Simulation summary

SiO2 on 4H-SiC(11-20), Si vacancy (charge +1; spin moment 1 μB; 5.3 Å into the 4H-SiC from the interface; nearest its centre are C at 0.5 Å, C at 1.7 Å and C at 1.7 Å) in a stack / PBEsol on HSE06 geometries (remark: atoms' shifts narrowly missed their lab check; one small model of the interface; atoms move off their sites) / initial-state C 1s XPS shift produced by the defect at a single atomic site 0.5 Å from its center: 2.59 eV / defect-induced C 1s XPS binding energy shift in the initial-state approximation, averaged over the 2 atoms forming the lower-valued of 2 sets located 1.7 Å from the center of the defect: 1.07 eV / initial-state ΔBE(C 1s) due to the defect (single atom, higher ΔBE of 2 site types 1.7 Å from defect center): 1.13 eV / initial-state Si 2p chemical shift caused by the defect, mean over 3 atoms at d = 3.0 Å from the defect's centre, the 3rd highest of 3 groups there: 0.38 eV / initial-state Si 2p core-level shift (CLS) in binding energy due to the defect for a single atom at 3.0 Å from its centre (2nd highest in value of 3 inequivalent sites there): 0.45 eV / initial-state Si 2p core-electron binding energy shift (ΔCEBE) induced by the defect on one atom lying 3.0 Å from its centre, the highest in value of 3 classes at that radius: 0.60 eV